Simulation summary

When RuNbO4 (I4_1md) (bands: r2scan, kelvin: 600) is calculated with r²SCAN+DMFT on the frontier bands at 600 K, paramagnetic, the paramagnetic gap from DMFT on the frontier bands is 0.0 eV and the paramagnetic-state persistent on-site moment (one Cartesian component) from dynamical mean-field theory on the frontier bands is 0.8 Bohr magnetons.
When Al2VO5 (Cmcm) (bands: r2scan, kelvin: 600) is calculated with r²SCAN+DMFT on the frontier bands at 600 K, paramagnetic, the paramagnetic gap from DMFT on the frontier bands is 3.0 eV and the paramagnetic-state persistent on-site moment (one Cartesian component) from dynamical mean-field theory on the frontier bands is 1 Bohr magnetons.